| crystal | case | theory | remark | Cl 2p3/2 BE (vs. E$_{vac}$ of the adsorbate-free surface, one-point calibration to experiment) [eV] |
|---|---|---|---|---|
| bare Si$_{0.5}$Ge$_{0.5}$(100) slab with surface dimers buckled in a p(2 × 2) pattern | Cl atom (in ClH2Si; bonded to Si) of reacted SiH2Cl2 (split into ClH2Si (on Ge) and Cl (on Si)), θ = 0.82 nm⁻² | HSE06 ΔSCF on r2SCAN+rVV10 geometries | its lab check passed, but had no case like this; one random arrangement of the alloy; other products may be lower | 204.53 |